Crystal	System	Method	Remark	ECN of Tm	Average bond length of Tm [Å]	ECN of Hf	Average bond length of Hf [Å]	ECN of Zr	Average bond length of Zr [Å]
tetragonal (P42/nmc) Hf0.5Zr0.5O2 with Tm on 18.8% of the cation sites and compensating vacancies on 4.69% of the O sites	stress-free, one quasi-random Hf13Zr13Tm6O61 cell	r2SCAN+rVV10	nearer to cubic than to tetragonal	7.4	2.296	6.7	2.138	7.0	2.168